Calculated properties

Calculations on the surface dissociation step TiHNF* + * → TiNF* + H* on N/Ti-terminated TiN(100) with rev-vdW-DF2 yield a Ti-H distance in the transition state (breaking bond) of 2.20 Å, a magnitude of the transition state's imaginary frequency (rigid slab) of 1239 cm-1, a net Bader charge on the adsorbate in the transition state of -0.54 e and a zero-point correction to the forward barrier of -0.05 eV.